A vacancy–F defect pair (V_{O}–F_{O}) in quartz (SiO2) (space group P3221) (charge 0, spin 1/2, about C1 symmetry, nucleus: O with 2 Si at 1.62 to 1.65 Å, 1.65 Å from the atom with the most spin, the lower in isotropic coupling's size of 2 such) was studied in r2SCAN on HSE06 geometries, where its quadrupole coupling eQVzz/h of ¹⁷O equals -4.64 MHz and its net spin on the atom (in its Voronoi cell) equals 0.063 electrons.

Interstitial O next to interstitial O in monoclinic HfO2 (space group P21/c) (charge +1, spin 1/2, about C1 symmetry, nucleus: O with 1 O at 1.37 Å and 3 Hf at 2.18 to 2.35 Å, 1.37 Å from the atom with the most spin) was studied in r2SCAN on HSE06 geometries, where its quadrupole coupling eQVzz/h of ¹⁷O equals -15.4 MHz and its net spin on the atom (in its Voronoi cell) equals 0.131 electrons.